Computed values

[r²SCAN] beta-tungsten oxide (W10O29): magnetic moment = 0.00 μB/atom
[r2SCAN+rVV10] Lu2SiO5 (P21/c): elongation ratio of the Wulff shape = 1.52, flatness of the Wulff construction = 1.13, Wulff area fraction of the main facet family = 32 %, weighted surface energy of the Wulff shape = 1.23 J m-2, nanoparticle formation energy (size 5 nm) = -3.533 eV/atom, Wulff crystal sphericity = 0.86
[a fit to the RPA's screening (on r2SCAN's bands)] ordered Mg0.25Cd0.75S (Pmn21, no. 31): screening wave vector = 1.22 Å⁻¹
[r²SCAN] Sc2FeIr5B2 (P4/mbm, no. 127), (311) facet: surface energy σ = 2.40 J m-2
[LDA] Hf2Al3C4 (P63/mmc): density = 7.90 g cm⁻³, ΔE vs. competing phases = -6 meV atom⁻¹, Fermi-level density of states = 0.10 per eV per atom
[r²SCAN] V3GaC (Cmcm, no. 63), Zr at infinite dilution: dissolution energy of zirconium = 0.18 eV, ΔH_sol(Zr) at saturation = 1.18 eV, relaxation volume of the Zr solute = 8.5 Å^3
[r2SCAN+D4] YAsTe (Pnma, no. 62): density = 6.41 g cm⁻³, ΔE vs. competing phases = -34 meV atom⁻¹
[r²SCAN] Ti6N (P-31m), (2-1-11) surface: surface energy σ = 2.12 J m-2